Simulation summary

Task: estimate the r2SCAN+U result for BaVO3 in P1.
Answer: calculated direct band gap 0.80 eV

Task: estimate the hybrid DFT (HSE06) result for orthorhombic Y₂W₃O₁₂.
Answer: calculated direct band gap 6.27 eV, density ρ 4.24 g/cm³ and energy relative to competing phases -62 meV atom⁻¹
As measured, Y2W3O12 (Pbcn) has a density of 4.4 g/cm³.